The 96 O atoms in amorphous InGaZnO4 of low density (4.75 g/cm³) (defect-free, quenched sample 6) was studied in HSE06 on r2SCAN geometries (remark: such values missed their lab check; a learned potential made the glass), where its mean size of the quadrupole coupling C_Q of ¹⁷O (over all) equals 4.48 MHz, its mean size of the quadrupole coupling C_Q of ¹⁷O (over the 70 bonded to 3 metals) equals 5.15 MHz and its mean size of the quadrupole coupling C_Q of ¹⁷O (over the 26 bonded to 4 metals) equals 2.68 MHz.
An iron interstitial defect (Feᵢ) in bixbyite indium oxide (Ia3̄, no. 206) (each chemical potential set to the energy per atom of the pure element) was studied in r2SCAN with HSE06 band edges (remark: a lower state may be missing; an unsure finite-size correction; not checked against measurements), where its formation energy with Fermi level in mid gap equals -0.56 eV and its most stable charge with Fermi level in mid gap equals 3 e.
Interstitial bromine (Brᵢ) diffusion in molybdenum (Im3̄m, no. 229) (P_HBr = P_H₂ = 1 bar, hypothetical dilute solution with compound formation suppressed) was studied in PBEsol + harmonic transition-state theory on rescaled r2SCAN geometries and vibrations (remark: not checked against measurements; the small cell strains the interstitial, raising its energy; the small cell strains the saddle, raising its energy; rough, as the barrier is comparable to kT), where its log10 of the permeability in atoms/(m s) (100 °C) equals -100.5, its log10 of the permeability in atoms/(m s) (400 °C) equals -48.4 and its log10 of the permeability in atoms/(m s) (800 °C) equals -24.2.
the reaction Al(CH3)Cl2* → AlCl2* + CH3* on Ru(0001) was studied in harmonic transition-state theory on RPBE//rev-vdW-DF2 (remark: no saddle, as the path falls straight to the products), where its log10 of the backward rate constant in s⁻¹ (300 °C, per site at unit coverages) equals 9.8 and its log10 of the reaction probability per collision from the gas (300 °C) equals 0.0.
Within rev-vdW-DF2, solid Al(C7H13N2)(Me)2 (C7H13N2 has SMILES CN=C(C)C=C(C)[N-]C) (molecular crystal, space group Pmmn, 2 formula units per primitive cell) (remark: this method missed its lab check on differences between like compounds; melting and decomposition are ignored; this method overstates metal-organics' vapor pressures, on average over tenfold; this functional's sublimation energies depend on the pseudopotentials) is found to have a log10 of the vapor pressure in Pa (25 °C) of -1.5, a log10 of the vapor pressure in Pa (50 °C) of -0.1, a log10 of the vapor pressure in Pa (100 °C) of 2.0, a log10 of the vapor pressure in Pa (150 °C) of 3.7 and a sublimation temperature at a vapor pressure of 1 Torr of 376 K.
Within B2GP-PLYP-D3(BJ)//ωB97X-D3(BJ), the gas-phase dissociative electron attachment e⁻ + GeH3Et → GeH2Et + H⁻ (remark: not checked against measurements) is found to have a thermochemical threshold energy at 0 K of 3.02 eV.
The reaction Zr(acac)* + Hacac(g) → Zr(acac)2* + H* (on O) at a top Zr atom (originally bonded to 6 O) on pristine monoclinic ZrO₂(1̄11) (simulation cell with a 1.33 nm² cross-section parallel to the surface) was studied in rev-vdW-DF2//r2SCAN+rVV10 (remark: not checked against measurements; a state may be metastable; crowded by its periodic images), where its reaction energy of the ligand's uptake equals -1.82 eV.
one N atom replacing one O atom in amorphous In-Ga-Zn oxide (In:Ga:Zn atomic ratio 2:1:1) (O site, originally CN = 4 with r(O–Zn) = 1.91, 1.95 Å and r(O–In) = 2.18, 2.28 Å, EC − EF = 0, w.r.t. ½N₂ and ½O₂) was studied in HISS (remark: a learned potential made the glass; not checked against measurements, and a related check on crystals missed; a single hole may be bound too weakly; one site in one model), where its formation energy (charge 0) equals 4.88 eV.
Within r2SCAN+rVV10//rev-vdW-DF2, SiH₂I(a) → SiHI(a) + H(a) on NiSi(111)-Ni/Si (remark: not checked against measurements) is found to have a reaction energy (each species adsorbed separately) of -0.66 eV.
Within LAK on r2SCAN geometries, ZnO (P63mc) at a doping level of 2.6×10²¹ cm⁻³ (6.25% substitution of Zn by Sc) (neutral dopants in a periodic supercell, undoped r2SCAN lattice parameters, without SOC) (remark: not checked against measurements) is found to have a number of free electrons per dopant of 1.
the gas-phase reaction BMe2(OiPr) → BMe(OiPr) + Me was studied in a collision-limit estimate on ωB97M(2)//PBE0-D3(BJ) (remark: not checked against measurements), where its log10 of an upper bound on the high-pressure rate constant in s⁻¹ (200 °C) equals -28.9, its log10 of an upper bound on the high-pressure rate constant in s⁻¹ (300 °C) equals -20.6 and its log10 of an upper bound on the high-pressure rate constant in s⁻¹ (400 °C) equals -14.8.
aminated monoclinic HfO2(001), with 3.8 bridging NH2 and 3.8 bridging OH per nm², after replacing 3.8 NH2 per nm² by F (simulation cell with a 1.05 nm² cross-section parallel to the surface) was studied in r2SCAN+rVV10 (remark: the starting surface has a lower form), where its number of broken back bonds in the cell equals 0.0.
A hydroxyl's O at interstitial H (charge +1) in amorphous In-Ga-Zn-O (In:Ga:Zn = 1:3:6) was studied in LAK on r2SCAN geometries (remark: such values missed their lab check; a learned potential made the glass; some sites aren't minima in HSE06; some sites include a lasting rearrangement of the glass), where its size of the quadrupole coupling C_Q of ¹⁷O (mean over the 3 sites where it's bonded to 3 Zn) equals 4.15 MHz.
An In atom (neighbours O at 2.05, 2.12, 2.17 and 2.20 Å; nearest metal Zn at 2.93 Å; 2.05 Å from the defect) at an O vacancy (charge +1; the missing O was bonded to 1 In and 2 Zn; nearest metals Zn at 1.9 Å, Zn at 1.9 Å, In at 2.1 Å, Zn at 3.3 Å and Zn at 3.4 Å) in amorphous indium zinc oxide with an atomic In:Zn ratio of 1:2 was studied in r2SCAN meta-GGA (remark: a learned potential made the glass; this form is never the stable one in HSE06), where its net s spin on the atom (in its PAW sphere) equals 0.022 electrons, its net p spin on the atom (in its PAW sphere) equals 0.022 electrons and its net d spin on the atom (in its PAW sphere) equals 0.012 electrons.
Within r2SCAN+rVV10, the exposed (110) plane of monoclinic ZrO₂ (P21/c) (with water at a chemical potential of -1.0 eV from a free molecule's energy at 0 K, lowest termination found) (remark: not checked against measurements) is found to have a water coverage of 7.8 H2O per nm².
adsorbed layer of O atoms on Ir(211) (1.09 nm² of surface per periodic cell) was studied in optB88-vdW//rev-vdW-DF2, where its mean formation energy per adsorbate (0.9 per nm², against O2(g)) equals -2.64 eV, its mean formation energy per adsorbate (3.7 per nm², against O2(g)) equals -2.37 eV, its mean formation energy per adsorbate (5.5 per nm², against O2(g)) equals -2.08 eV, its mean formation energy per adsorbate (7.3 per nm², against O2(g)) equals -1.92 eV, its mean formation energy per adsorbate (9.1 per nm², against O2(g)) equals -1.77 eV and its mean formation energy per adsorbate (11.0 per nm², against O2(g)) equals -1.68 eV.
Within HISS, a scandium interstitial defect (Scᵢ) in diamond cubic silicon (spin state with total moment 1 μB for defect charge +2 and 2 μB for defect charge +1) (remark: the spin is unsure; such values missed their lab check) is found to have a vertical emission energy if radiative (electron capture at charge +2) of 0.57 eV, a vertical photoionization energy (electron release from charge +1) of 0.70 eV, a vertical emission energy if radiative (hole capture at charge +1) of 0.71 eV and a vertical photoionization energy (hole release from charge +2) of 0.85 eV.
Within r2SCAN meta-GGA, gallium at the phosphorus position (GaP) in cubic indium phosphide (F4̄3m, no. 216) (charge -2, atom: In with 1 Ga at 2.50 Å and 3 P at 2.60 Å, 2.5 Å from the defect) is found to have a Bader charge of In (ground state) of 0.56 e and a change in the Bader charge of In (from the perfect crystal) of -0.28 e.
Within rev-vdW-DF2//r2SCAN+rVV10, the reaction AlMe2* → AlMe* + Me* (further dissociation; following AlMe3 → AlMe2* + Me*; the grafted Al is bonded to three Rh of the surface) on bare Rh(111) (0.99 nm² cell) (remark: not checked against measurements; its electronic state is in doubt; r2SCAN+rVV10's magnetism here may be an artefact) is found to have a reaction energy of -0.03 eV and a reaction energy (to the product, at the best site found) of -0.31 eV.
an isolated Be⁰–Nb⁰ atom pair (zero of energy at infinitely separated atoms, lowest electronic state obtained) was studied in scalar-relativistic PBE0 (remark: not checked against measurements), where its interaction energy (0.35 Å apart) equals 1007.9 eV, its interaction energy (0.4 Å apart) equals 714.9 eV, its interaction energy (0.45 Å apart) equals 517.6 eV, its interaction energy (0.5 Å apart) equals 383.0 eV, its interaction energy (0.6 Å apart) equals 222.6 eV and its interaction energy (0.7 Å apart) equals 136.4 eV.
polar orthorhombic (Pca21) Hf₀.₅Zr₀.₅O₂ with Be on 3.12% of the cation sites and compensating vacancies on 1.56% of the O sites (σ = 0, single SQS configuration, Zr₁₆Hf₁₅BeO₆₃) was studied in DFT (PBEsol) (remark: not checked against measurements), where its lattice constant a equals 5.237 Å, its lattice constant b equals 5.033 Å and its lattice constant c equals 5.073 Å.
nitrogen incorporated in place of oxygen in an amorphous In-Zn-O network (In-to-Zn ratio of 2 to 1) (charge +1, as N bonded to an O, with O bonded to In at 2.21 Å, In at 2.25 Å, and N bonded to In at 2.12 Å, In at 2.18 Å, In at 2.28 Å) was studied in r2SCAN meta-GGA (remark: a learned potential made the glass), where its O-N bond length equals 1.551 Å, its highest harmonic wavenumber of the defect's atoms, with the host held equals 712 cm-1, its Bader charge of that O equals -0.88 e and its Bader charge of that N equals -0.87 e.
the gas-phase reaction Si(CH3)3(N(C(CH3)(NCH3))(CH3)) → Si(CH2)(CH3)(N(C(CH3)(NCH3))(CH3)) + CH4 was studied in r2SCAN+rVV10//PBE0-D3(BJ) (remark: not checked against measurements), where its reaction enthalpy at 298 K equals 166.0 kJ/mol.
The reaction Ga* + 3 F* + 2 Hacac(g) → Ga vacancy + GaF(acac)2(g) + 2 HF(g) at a top Ga atom (originally bonded to 5 F) on GaF3(01-12) at its fivefold site (2.01 nm² cell) was studied in r2SCAN+rVV10 (remark: this method missed its lab check on which materials etch), where its overall reaction energy per atom removed equals 3.63 eV.
the gas-phase dissociation MeSO3H⁺ → SO2(OH)⁺ + CH3 (parent molecule: methanesulfonic acid) was studied in ωB97M-V//ωB97X-D3(BJ) (remark: not checked against measurements), where its dissociation energy at 0 K equals 2.00 eV.
A Si atom (in H4NSi3; bonded to H and N, and to 2 Ru and Al of the surface) of reacted trisilylamine (split into H4NSi3 (on Al and Ru) and 5 × H (on Ru)) on bare RuAl(110) (coverage 1.00 per nm²) was studied in PBEsol ΔSCF on r2SCAN+rVV10 geometries (remark: not checked against measurements; other products may be lower), where its core-level Si 2p3/2 binding-energy shift (relative to Si bonded to 3 H and N in gaseous SiH3(NSi2H6), after adding the adsorbate-free surface's work function) equals -2.88 eV.
Within DFT (PBEsol), Li and Sc co-doped wurtzite ZnO (4.17% and 4.17% of cation sites, respectively) (σ = 0, single SQS configuration, Zn₄₄Li₂Sc₂O₄₈) (remark: not checked against measurements) is found to have a lattice constant a of 3.237 Å and a lattice constant c of 5.200 Å.
Nitrogen at the oxygen position neighboring an oxygen vacancy defect (NO–VO) in magnesium oxide (Fm3̄m, no. 225) (charge-state-specific ground-state geometry) was studied in DD-r2SCAN (remark: not checked against measurements), where its transition level above valence band (+1/0) equals 4.18 eV, its pressure coefficient of the transition level's height above the valence band (+1/0) equals -11 meV/GPa and its pressure coefficient of the transition level's depth below the conduction band (+1/0) equals 75 meV/GPa.
Within HSE06+D3(BJ)//r2SCAN+rVV10, a 6-atom Au cluster on bare wurtzite ZnO(10-10) (unreacted with the surface) (remark: the same calculation in r2SCAN+rVV10 missed its lab check; a larger cell may hold a lower, longer shape) is found to have an energy of the heaped or upright form less the flat-lying form of -0.20 eV.
Within r2SCAN+rVV10//rev-vdW-DF2, ring-closed CH(SiH₂)CHCHCHCH adsorbed on the silicon-terminated (101̄2) face of TaSi₂ (remark: the same calculation in rev-vdW-DF2 missed its lab check) is found to have a formation energy (against SiH4(g), CH4(g) and H2(g)) of 4.51 eV.
Within rev-vdW-DF2//r2SCAN+rVV10, (diisopropylamino)silane adsorbed on a full inhibitor layer of butanethiol (bound by BuSH → C4H9S* + ½ H2; 6.1 per nm²), less one molecule per cell, on clean copper (111) surface (cell footprint 1.48 nm²) (remark: not checked against measurements) is found to have a molecular adsorption energy (negative if bound) of -0.47 eV.
Within r2SCAN + SOC + Boltzmann transport, AuCu3-type YSn3 (Pm-3m) (remark: the same calculation in r2SCAN missed its lab check; the phonons aren't converged; the mean free path is too short for Boltzmann transport to be reliable) is found to have a phonon-limited resistivity at 295 K of 33.7 μΩ cm, a phonon-limited resistivity at 373 K of 41.9 μΩ cm and a phonon-limited resistivity at 673 K of 71.5 μΩ cm.